Task: estimate the r²SCAN+rVV10 result for an orthorhombic CaNb2O4(100)/cubic InAs(100) junction.
Answer: work of separation 1.08 J/m², shortest distance across 2.60 Å and interface dipole -0.288 eV

Task: estimate the r²SCAN+rVV10 result for Pm-3m PaIr3(100) on P4/mmm CoPt(001).
Answer: work of separation 5.11 J/m², shortest distance across 2.45 Å and contact potential 0.708 eV